compound & space group & method & result \\
\hline
Y6Sn2BiTe3 & C2/m & r2SCAN+rVV10 & Drude plasma energy ħΩ_p 2.99 eV; RMS Fermi velocity 7.06 ×10⁵ m/s; λ × ρ0 39.3 ×10⁻¹⁶ Ω m²; ħω_p,min 2.87 eV; maximum plasma energy ħω_p 3.08 eV; product of bulk resistivity and mean free path (ρ0λ) along the optimal axis 36.7 ×10⁻¹⁶ Ω m² \\
In3LaTe4 & R-3m & r2SCAN+rVV10 & Drude plasma energy ħΩ_p 1.56 eV; RMS Fermi velocity 4.05 ×10⁵ m/s; λ × ρ0 87.3 ×10⁻¹⁶ Ω m²; ħω_p,min 0.72 eV; maximum plasma energy ħω_p 1.85 eV; product of bulk resistivity and mean free path (ρ0λ) along the optimal axis 64.1 ×10⁻¹⁶ Ω m² \\
Br4ClMnTl2 & P4/mmm & r2SCAN+U+rVV10 & Drude plasma energy ħΩ_p 1.65 eV; RMS Fermi velocity 4.55 ×10⁵ m/s; λ × ρ0 83.5 ×10⁻¹⁶ Ω m²; ħω_p,min 1.54 eV; maximum plasma energy ħω_p 1.85 eV; product of bulk resistivity and mean free path (ρ0λ) along the optimal axis 71.3 ×10⁻¹⁶ Ω m² \\
Pd3Se12Ta4 & C2/m & r2SCAN+rVV10 & Drude plasma energy ħΩ_p 1.88 eV; RMS Fermi velocity 2.93 ×10⁵ m/s; λ × ρ0 43.5 ×10⁻¹⁶ Ω m²; ħω_p,min 0.50 eV; maximum plasma energy ħω_p 2.79 eV; product of bulk resistivity and mean free path (ρ0λ) along the optimal axis 21.5 ×10⁻¹⁶ Ω m² \\
AlIn5Sr & P4/mmm & r2SCAN & Drude plasma energy ħΩ_p 6.23 eV; RMS Fermi velocity 10.3 ×10⁵ m/s; λ × ρ0 14.1 ×10⁻¹⁶ Ω m²; ħω_p,min 6.03 eV; maximum plasma energy ħω_p 6.34 eV; product of bulk resistivity and mean free path (ρ0λ) along the optimal axis 14.0 ×10⁻¹⁶ Ω m² \\
TiV2Co & Immm & r2SCAN & Drude plasma energy ħΩ_p 4.64 eV; RMS Fermi velocity 3.48 ×10⁵ m/s; λ × ρ0 8.95 ×10⁻¹⁶ Ω m²; ħω_p,min 3.99 eV; maximum plasma energy ħω_p 5.01 eV; product of bulk resistivity and mean free path (ρ0λ) along the optimal axis 7.71 ×10⁻¹⁶ Ω m² \\
Gd3Zn11 & Immm & r2SCAN & Drude plasma energy ħΩ_p 3.75 eV; RMS Fermi velocity 4.63 ×10⁵ m/s; λ × ρ0 18.0 ×10⁻¹⁶ Ω m²; ħω_p,min 3.44 eV; maximum plasma energy ħω_p 4.17 eV; product of bulk resistivity and mean free path (ρ0λ) along the optimal axis 15.0 ×10⁻¹⁶ Ω m² \\
Bi2Sc3 & P4/m & r2SCAN+rVV10 & Drude plasma energy ħΩ_p 1.56 eV; RMS Fermi velocity 1.81 ×10⁵ m/s; λ × ρ0 42.2 ×10⁻¹⁶ Ω m²; ħω_p,min 1.24 eV; maximum plasma energy ħω_p 2.05 eV; product of bulk resistivity and mean free path (ρ0λ) along the optimal axis 25.8 ×10⁻¹⁶ Ω m² \\
Au3Cu2Pd3 & Pmmm & r2SCAN & Drude plasma energy ħΩ_p 6.11 eV; RMS Fermi velocity 7.79 ×10⁵ m/s; λ × ρ0 11.0 ×10⁻¹⁶ Ω m²; ħω_p,min 5.87 eV; maximum plasma energy ħω_p 6.40 eV; product of bulk resistivity and mean free path (ρ0λ) along the optimal axis 10.4 ×10⁻¹⁶ Ω m² \\
LaMnRhP2 & I-4m2 & r2SCAN & Drude plasma energy ħΩ_p 1.63 eV; RMS Fermi velocity 1.85 ×10⁵ m/s; λ × ρ0 37.5 ×10⁻¹⁶ Ω m²; ħω_p,min 1.51 eV; maximum plasma energy ħω_p 1.85 eV; product of bulk resistivity and mean free path (ρ0λ) along the optimal axis 31.5 ×10⁻¹⁶ Ω m² \\
NiPd3Ti8 & P4/mmm & r2SCAN & Drude plasma energy ħΩ_p 4.20 eV; RMS Fermi velocity 4.18 ×10⁵ m/s; λ × ρ0 12.0 ×10⁻¹⁶ Ω m²; ħω_p,min 3.21 eV; maximum plasma energy ħω_p 4.61 eV; product of bulk resistivity and mean free path (ρ0λ) along the optimal axis 9.97 ×10⁻¹⁶ Ω m² \\
Heusler Co2NbAl & Fm-3m & r2SCAN & Drude plasma energy ħΩ_p 3.03 eV; RMS Fermi velocity 4.75 ×10⁵ m/s; λ × ρ0 25.9 ×10⁻¹⁶ Ω m²; spin polarization P of the electric current 100 % \\